Simulation summary

## C19H10AuClF4NPS (P-1)
r2SCAN+rVV10 results
quadrupole coupling size (Cl): 30.6 MHz
highest NQR line (Cl): 15.3 MHz

## Ag2Nb4O19Se4 (No. 2)
r²SCAN results
energy above hull: 0.0 meV/atom
cohesive energy: 5.06 eV/atom
density: 4.77 g/cm³